Computed values

Calculations on In2ZrF6 (P-3m1, no. 164) (-1.2% isotropic strain within the (0001) plane) with r2SCAN+rVV10 yield a perpendicular strain ε_⊥ along the (0001) normal of 1.137 %.

With DFT (PBEsol), we obtain for wurtzite CdSe (P63mc) (-0.5% biaxial strain in the (0001) plane) a perpendicular strain ε_⊥ along the (0001) normal of 0.453 %.

With hybrid DFT (HSE06), we obtain for CdZn4O5 (R3m) (+3% biaxial strain in the (0001) plane) a perpendicular strain ε_⊥ along the (0001) normal of -2.446 %.

Calculations on ordered MoS0.5Se0.5Te (R3m, no. 160) (+1.2% isotropic strain within the (0001) plane) with r2SCAN+rVV10 yield a perpendicular strain ε_⊥ along the (0001) normal of -0.795 %.

Calculations on InGa5As3Sb3 (P3m1, no. 156) (+1.6% isotropic strain within the (0001) plane) with DFT (r2SCAN) yield a perpendicular strain ε_⊥ along the (0001) normal of -0.805 %.

With DFT (r2SCAN), we obtain for GaB2P3 (P3m1, no. 156) (-1.6% isotropic strain within the (0001) plane) a perpendicular strain ε_⊥ along the (0001) normal of 0.456 %.

Calculations on KAlSbH (R3m, no. 160) (-2% isotropic strain within the (0001) plane) with DFT (r2SCAN) yield a perpendicular strain ε_⊥ along the (0001) normal of 0.866 %.

Calculations on ordered AlTlS0.5Se1.5 (P3m1, no. 156) (-1% isotropic strain within the (0001) plane) with DFT (r2SCAN) yield a perpendicular strain ε_⊥ along the (0001) normal of 0.579 %.

With DFT (r2SCAN), we obtain for Ru2Pt3 (R-3m, no. 166) (+0.8% isotropic strain within the (0001) plane) a perpendicular strain ε_⊥ along the (0001) normal of -0.609 %.

With DFT (r2SCAN), we obtain for CsSbCl6 (R-3, no. 148) (+1.2% isotropic strain within the (0001) plane) a perpendicular strain ε_⊥ along the (0001) normal of -0.401 %.

Calculations on AlSnTe3 (P-31m, no. 162) (-1% isotropic strain within the (0001) plane) with r2SCAN+rVV10 yield a perpendicular strain ε_⊥ along the (0001) normal of 0.557 %.

With r2SCAN+rVV10, we obtain for 1T-MnSe2 (+0.75% isotropic strain within the (0001) plane) a perpendicular strain ε_⊥ along the (0001) normal of -0.923 %.

Calculations on SnGe2C (R3m, no. 160) (+1% isotropic strain within the (0001) plane) with DFT (r2SCAN) yield a perpendicular strain ε_⊥ along the (0001) normal of -0.306 %.

Calculations on CsBrF2 (R-3m, no. 166) (+0.75% isotropic strain within the (0001) plane) with DFT (r2SCAN) yield a perpendicular strain ε_⊥ along the (0001) normal of -0.407 %.

Calculations on TiCoGe (P-62m, no. 189) (+1.2% isotropic strain within the (0001) plane) with DFT (PBEsol) yield a perpendicular strain ε_⊥ along the (0001) normal of -1.428 %.

Calculations on ordered GaTe0.5Se0.5 (R3m, no. 160) (+3% isotropic strain within the (0001) plane) with HSE06+D3 yield a perpendicular strain ε_⊥ along the (0001) normal of -3.538 %.